1. K2LiIrCl6 [I4/m], on the lattice of Rb2LiIrCl6: PBEsol lowest optical phonon at the zone centre (negative if imaginary) -27.12 cm⁻¹
2. ordered Zn0.5Cd0.5P2 [Pc], +4.5% shear strain between [010] and [001]: r2SCAN lowest optical phonon at the zone centre (negative if imaginary) 67.35 cm⁻¹, mean electronic relative permittivity 8.998, long-wavelength refractive index (mean over directions) 3.000
3. P2SiTi [Pm]: PBEsol lowest optical phonon at the zone centre (negative if imaginary) 130.2 cm⁻¹
4. Au3SbSe4 [P-43m]: r2SCAN lowest optical phonon at the zone centre (negative if imaginary) -35.01 cm⁻¹
5. TaNi2Si2 [I4/mmm], at 10 GPa: WC lowest optical phonon at the zone centre (negative if imaginary) 155.2 cm⁻¹
6. S5TeZn6 [P3m1]: Stillinger-Weber (force field) lowest optical phonon at the zone centre (negative if imaginary) 38.23 cm⁻¹
7. Ge4IrNi [P4/mmm]: HSE06 lowest optical phonon at the zone centre (negative if imaginary) 101.0 cm⁻¹
8. STe5Zr3 [P3m1]: r²SCAN+rVV10 lowest optical phonon at the zone centre (negative if imaginary) 19.99 cm⁻¹
9. F6Na3Zn [R3], on the lattice of Na3HgF6: SevenNet-l3i5 (machine-learned potential) lowest optical phonon at the zone centre (negative if imaginary) 96.03 cm⁻¹
10. AlFeGe [P4/nmm], +6.75% shear strain between [110] and [001]: LDA lowest optical phonon at the zone centre (negative if imaginary) 153.5 cm⁻¹
11. Cu2Mg3NiY6 [Cmmm], +1% biaxial strain in the (010) plane, other dimensions held: r2SCAN lowest optical phonon at the zone centre (negative if imaginary) 61.12 cm⁻¹
12. KHBr2 [R-3m], on the lattice of KHCl2: PBEsol lowest optical phonon at the zone centre (negative if imaginary) 75.91 cm⁻¹, mean electronic relative permittivity 2.636, long-wavelength refractive index (mean over directions) 1.623, birefringence (extraordinary less ordinary index) 0.281
13. CuPS3 [P42/mnm], +3.6% uniaxial strain along [001]: PBEsol lowest optical phonon at the zone centre (negative if imaginary) 39.16 cm⁻¹
14. AsKSn [P3m1]: PET-MAD-S 1.6 (machine-learned potential) lowest optical phonon at the zone centre (negative if imaginary) 89.36 cm⁻¹, mean lattice thermal conductivity at 300 K 2.913 W/(m K), lattice thermal conductivity across the c axis at 300 K 3.391 W/(m K), lattice thermal conductivity along the c axis at 300 K 1.956 W/(m K), mean lattice thermal conductivity at 300 K with a single isotope of each element 2.946 W/(m K)
15. AsBa2O6Ta [Fm-3m]: SevenNet-0+D3(BJ) (machine-learned potential) lowest optical phonon at the zone centre (negative if imaginary) -261.2 cm⁻¹
16. Ga2S3 [Pbcn]: PBEsol lowest optical phonon at the zone centre (negative if imaginary) 77.32 cm⁻¹
17. AlSiYZn2 [Imm2]: HSE06 lowest optical phonon at the zone centre (negative if imaginary) 86.96 cm⁻¹
18. Hf2MoN3 [Immm]: PET-OMAD-S (machine-learned potential) lowest optical phonon at the zone centre (negative if imaginary) -84.61 cm⁻¹
19. Li3NbSe3Te [R3m]: PET-OMAD-S (machine-learned potential) lowest optical phonon at the zone centre (negative if imaginary) 37.27 cm⁻¹
20. InNbNi2 [Fm-3m]: r2SCAN lowest optical phonon at the zone centre (negative if imaginary) 127.1 cm⁻¹
21. CaAuSb [P63mc], +2.4% uniaxial strain along [1-100]: PET-OMat-S (machine-learned potential) lowest optical phonon at the zone centre (negative if imaginary) 44.65 cm⁻¹
22. ordered Hf0.75Ti0.25P [P3m1], at 5 GPa: PBEsol lowest optical phonon at the zone centre (negative if imaginary) 95.09 cm⁻¹
23. In4Sb3P [Cm], +2% uniaxial strain along [001]: BEEF-vdW lowest optical phonon at the zone centre (negative if imaginary) 24.96 cm⁻¹
24. BaGe2RhSn [I4mm]: MACE-MPA-0 (machine-learned potential) lowest optical phonon at the zone centre (negative if imaginary) 73.21 cm⁻¹